hydroxylated monoclinic HfO2(-111) slab carrying 2.3 terminal OH groups, 2.3 bridging OH groups and 2.3 H2O molecules per square nanometer of surface, surface O atom (bonded to H and Hf, and to Zr of the adsorbate; accepting an H bond from O, donating an H bond to O; 0.2 Å below the adsorbate-free surface's top heavy atom) beside reacted Zr(NMe2)4 (turned into C8H26N4Zr (with H2 from the slab, on O)), coverage 0.76 × 10¹⁴ cm⁻² by r2SCAN+rVV10 (remark: other products may be lower) → O-H bond distance 1.04 Å, O-Hf bond distance 2.34 Å, O–Zr bond length to the adsorbate 2.01 Å, H···A contact length of the accepted hydrogen bond (D = O) 2.11 Å, H-to-acceptor separation in the H bond donated to oxygen 1.49 Å
hydroxylated h-La2O3(0001) with 10.0 OH nm⁻², surface O atom (bonded to H and 2 La; accepting an H bond from O, donating an H bond to O; 0.4 Å below the adsorbate-free surface's top heavy atom) beside the adsorbed product of the step OH* + H2O2 → OOH* + H2O, coverage 0.83 × 10¹⁴ cm⁻² by r2SCAN+rVV10 (remark: one of several forms of this termination; the surface is metastable, as it has a lower form; the product may have lower forms) → O-H bond distance 0.97 Å, distance from O to its nearest bonded La neighbour 2.50 Å, longest O–La bond 2.65 Å, H-to-acceptor separation in the H bond donated to oxygen 2.17 Å, H···A contact length of the accepted hydrogen bond (D = O) 1.60 Å
silanol-terminated α-quartz SiO2(0001) slab (geminal SiOH: 9.7 nm⁻²), surface O atom (bonded to H and Si, and to Si of the adsorbate; donating an H bond to O; 0.1 Å below the adsorbate-free surface's top heavy atom) beside intact adsorbed SiH2, coverage 0.70 × 10¹⁴ cm⁻² by r2SCAN+rVV10 → O-H bond distance 1.02 Å, O-Si bond distance 1.66 Å, O–Si bond length to the adsorbate 1.93 Å, H-to-acceptor separation in the H bond donated to oxygen 1.56 Å
hydroxylated MgO(111), with 13.1 bridging OH per nm², surface O atom (bonded to H and 3 Mg, and to Ga of the adsorbate; donating 2 H bonds to O; 0.3 Å above the adsorbate-free surface's top heavy atom) beside intact adsorbed GaMe3, coverage 1.09 per nm² by r2SCAN+rVV10 → O-H bond distance 0.98 Å, distance from O to its nearest bonded Mg neighbour 2.18 Å, longest O–Mg bond 2.26 Å, O–Ga bond length to the adsorbate 2.06 Å, shortest donated H···O hydrogen-bond length 2.05 Å
hydroxyl-terminated alpha-Al2O3(1-102) with 4.1 terminal and 4.1 bridging OH groups per square nanometer, surface O atom (bonded to H and Al, and to Hf of the adsorbate; accepting an H bond from O; level with the adsorbate-free surface's top heavy atom) beside intact adsorbed HfCl4, coverage 0.82 × 10¹⁴ cm⁻² by r2SCAN+rVV10 (remark: a bond of the surface opens) → O-H bond distance 0.97 Å, O-Al bond distance 1.85 Å, O–Hf bond length to the adsorbate 2.18 Å, H···A contact length of the accepted hydrogen bond (D = O) 2.12 Å